Computed values

With r2SCAN meta-GGA, we obtain for BaLa2Sc2O7 (P42/mnm) a bulk modulus of 142 GPa.
With r2SCAN meta-GGA, we obtain for HoOsB4 (Pbam) a bulk modulus of 249 GPa.
With r2SCAN meta-GGA, we obtain for triclinic ordered Hf$_{0.75}$Zr$_{0.25}$O$_{2}$ (P$\bar{1}$) a bulk modulus of 202 GPa.
With r2SCAN+rVV10, we obtain for orthorhombic PdCsCl$_{3}$ (Ibam) a bulk modulus of 17 GPa.